{"formula": "reaction of adsorbed cyclo[CCH2CH2CHCHCH2CH2CH] with adsorbed O to adsorbed cyclo[CCH2CH2CHCHCH2CHCH] and OH on Rh(100)", "xc": "optB88-vdW//rev-vdW-DF2", "remark": "the same calculation in rev-vdW-DF2 missed its lab check", "activation barrier with respect to the separately adsorbed reactants [eV]": 1.06}